Simulation summary

| compound | symmetry | method | result |
|---|---|---|---|
| Pd15InBi4 | P4/mmm, #123 | r2SCAN meta-GGA | closest Pd–In contact distance 2.82 angstrom; Pd–Pd nearest-neighbor distance 2.82 angstrom; closest Pd–Bi contact distance 2.85 angstrom |
| BaMgAl | Pnma, #62 | r2SCAN meta-GGA | spectral width of the hyperbolic regime 0.00 eV; avg. Im ε_inter for λ from 800 to 2500 nm 24 |
| ScFeCo2 | R-3m, #166 | r2SCAN meta-GGA | bulk resistivity times mean free path along the axis where the product is largest 20.5 ×10⁻¹⁶ Ω m²; transport spin polarization Pt 42 % |
| ZrH2Te | R3m, #160 | r2SCAN shifted to the HSE06 gap | long-wavelength limit of the optical refractive index n∞ 4.15; high-frequency relative permittivity 17.3; 589 nm refractive index 3.38; long-wavelength refractive-index anisotropy 0.759; double refraction for 589 nm light 0.862; energy at which direct absorption first reaches 1 per micrometre 1.13 eV |
| Sr2CuAu3Ga4 | P-4m2 | r2SCAN meta-GGA | bulk resistivity times mean free path along the axis where the product is largest 27.5 ×10⁻¹⁶ Ω m² |
| Y3HgCd3Ga2 | P-62m, #189 | r2SCAN meta-GGA | bulk resistivity times mean free path along the axis where the product is largest 38.5 ×10⁻¹⁶ Ω m² |
| BaPd2InAl | P4/nmm, #129 | r2SCAN meta-GGA | cell volume per atom 22.9 Å³/atom |
| Ba6PtAu2P | R3 | r2SCAN meta-GGA | density of states at the Fermi level 0.92 per eV per atom |